{"formula": "Hf₂TaNbCr₈", "sg": "P4̄m2", "xc": "AM05", "cell volume per atom [Å^3/atom]": 13.8}
{"formula": "wurtzite AlAs", "case": "ε_[0001] = -1%, uniaxial", "xc": "rVV10", "electron effective mass m* [m0]": 0.18, "experiment": "unstrained AlAs (zincblende, F-43m): electron mass = 0.35 m_e (X minimum)"}
{"formula": "Cr3Rh13", "sg": "Amm2", "xc": "BLYP", "net magnetization [μB/atom]": 0.19}
{"formula": "Hg₂SiS₄", "sg": "I4̄2m", "xc": "r2SCAN", "cell volume per atom [Å^3/atom]": 24.9}
{"formula": "IrPd3Ge4", "sg": "Pm", "xc": "SevenNet-l3i5 (machine-learned potential)", "isotropic shear modulus μ (Hill approximation) [GPa]": 26.23, "Hill-averaged Young's modulus [GPa]": 73.35, "ν_VRH": 0.398, "v_L (polycrystal) [km s⁻¹]": 3.923, "polycrystalline transverse sound velocity [km s⁻¹]": 1.613, "Debye temperature from elastic constants [K]": 213.4}
{"formula": "Ga4Al3Sb3As4", "sg": "Imm2", "xc": "PBEsol", "calculated energy gap [eV]": 0.28}
{"formula": "SiC", "sg": "P3m1", "case": "under +1.5% shear between [112̄0] and [0001]", "xc": "r2SCAN", "electron effective mass m* [m0]": 0.35, "experiment": "unstrained SiC (α, P63mc): electron mass = 0.6 m_e (averaged effective mass)"}
{"formula": "Pt₅Pd₃", "sg": "R3̄m", "xc": "EAM (force field)", "second-order elastic constant C44 [GPa]": 57.43, "ν_VRH": 0.392, "v_L (polycrystal) [km s⁻¹]": 4.486, "polycrystalline transverse sound velocity [km s⁻¹]": 1.895, "Debye temperature from elastic constants [K]": 259.7}